## Co2MnO5 (C2/c)
PBE+U results
average volume per atom: 10 A^3/atom

## VTiLa2O6 (P4/mmm)
GGA-PBE results
average volume per atom: 12 A^3/atom